bixbyite In₂O₃ (space group Ia3̄), molybdenum-on-indium substitution adjacent to a silicon-on-indium substitution, charge +2, spin 1, on the In site with 6 O at a mean 2.19 Å and the In site with 6 O at a mean 2.19 Å, about C1 symmetry, nucleus: In with 6 O at 2.16 to 2.33 Å, 3.41 Å from the atom with the most spin by PBEsol on HSE06 geometries => quadrupolar coupling constant CQ of ¹¹⁵In 169 MHz, net spin within the atom's Voronoi cell 0.013 electrons